Computed values

formula  case  functional  remark  SD of E_form over sites (charge state -1) [eV]
Cl_i in a-InGaZnO4 (quench rate 3 K/ps)  electron chemical potential at the CBM, ½Cl2 as the reservoir  HSE06  a learned potential made the glass; not checked against measurements  0.34